Simulation summary

* monoclinic HfO2 (space group P21/c), Sc on Hf's site next to Sn on Hf's site, charge -1: DFT (r2SCAN) net Bader charge of one oxygen atom located 0.9 Å from the centre of the defect -1.32 e, mean QTAIM charge q(O) of 2 atoms 2.2 Å from the centre of the defect -1.29 e, net Bader charge of one oxygen atom located 2.4 Å from the centre of the defect -1.29 e, mean QTAIM charge q(O) of 2 atoms 2.8 Å from the centre of the defect -1.35 e, net Bader charge of one hafnium atom located 3.0 Å from the centre of the defect 2.64 e, mean QTAIM charge q(O) of 2 atoms 3.0 Å from the centre of the defect -1.35 e